First-principles data

At the a mean-field microkinetic model on RPBE//rev-vdW-DF2 (worse than guessing on published processes) level, thermal ALD of RuAl on Al-terminated RuAl(100) from RuCp2, then Al(CH3)2Cl, then H2 (doses: 10 Pa for 2 s then 100 Pa for 10 s then 100 Pa for 10 s, with 5 s purges) (remark: this model missed its lab check; the model has no sink for the precursor's carbon, so any that stays limits growth; no growth of RuAl, with solid C favoured; that may be false, as this functional puts deposition too far uphill; not yet steady) shows a net Al growth per cycle at 200 °C of 0.015 atoms/nm² and a net Ru growth per cycle at 200 °C of 0.00 atoms/nm². At the r2SCAN+rVV10//rev-vdW-DF2 level, adsorbed CH3F on the Si-terminated (011) facet of PtSi (axes chosen so that b < a < c) (remark: the same calculation in rev-vdW-DF2 missed its lab check on binding energies) shows a harmonic-oscillator adsorption free energy at 10 Pa, 200 °C of 0.72 eV, a harmonic-oscillator adsorption free energy at 10 Pa, 300 °C of 0.91 eV and a harmonic-oscillator adsorption free energy at 10 Pa, 400 °C of 1.09 eV. According to r2SCAN-D4//PBE0-D3(BJ), the gas-phase reaction CoBr2 + SiH4 → CoHBr + SiH3Br (remark: not checked against measurements) has a reaction enthalpy at 298 K of 98.8 kJ/mol. According to r2SCAN+rVV10, the (011) surface of antipolar orthorhombic (Pbca) Hf0.5Zr0.5O2 (long axis a, with water at a chemical potential of -1.5 eV from a free molecule's energy at 0 K, lowest termination found) (remark: not checked against measurements) has a surface energy of 2.06 J/m² and a water coverage of 0 H2O per nm². According to rev-vdW-DF2//r2SCAN+rVV10, butyl(dimethylamino)dimethylsilane adsorbed on amorphous HfO2 with 6.7 OH per nm² (1.19 nm² cell) (remark: not checked against measurements; crowded by its periodic images; one patch of a glass that a learned potential made) has a ΔE_ads for the molecularly adsorbed state (negative = stable) of -1.10 eV. According to r²SCAN, Au on Ga's site in zinc-blende GaP in F-43m (net spin 3 μB at charge +1 and 2 μB at charge 0) (remark: the spin is unsure; one charge would lose its carrier to a band; this method missed its lab check) has a (+/0) CTL above the VBM of -0.03 eV and a (+/0) CTL below the CBM of 1.88 eV. According to LAK on r2SCAN geometries, a Zn atom (bonded to 4 O at 1.95 to 2.03 Å) in InGaZnO4 in the amorphous phase (quenched, defect-free, sample ID 1) (remark: such values missed their lab check; a learned potential made the glass) has a C_Q (e²qQ/h) of ⁶⁷Zn of 24.5 MHz. At the HSE06 on r2SCAN geometries level, an O atom (bonded to 4 In and 1 Zn; 2.93 Å from the defect) at interstitial H (charge -1; as a hydroxyl; nearest metals Zn at 2.1 Å, In at 2.5 Å, In at 2.5 Å, In at 2.6 Å and In at 3.2 Å) in a-In-Zn-O (cation ratio In:Zn = 5:1) (remark: such values missed their lab check; a learned potential made the glass; it may ionize in a larger cell; metals trap two of the electrons, and in HSE06 such forms are almost never as stable as charge +1) shows a C_Q (e²qQ/h) of ¹⁷O of -0.87 MHz.